DFT results

Formula, Space group, Functional, Elastic constant C44 [GPa], νH, Longitudinal wave velocity of the polycrystalline aggregate [km s⁻¹], Aggregate shear-wave velocity VS [km s⁻¹], Elastic Debye temperature θD [K]
NiSn2, P-3m1, MACE-MPA-0 (machine-learned potential), 8.15, 0.438, 3.196, 1.064, 130.5